an As dangling bond (backed by two Ga and one Al) with Se in place of the As near the interface of Al2O3 on As-terminated GaAs(001), 1.0 Å into the GaAs from interface 2, the lower As-terminated (001) face of GaAs against Al2O3; HISS (remark: one site in one model; shallow levels aren't counted); stable charge across the gap of GaAs 0.00 e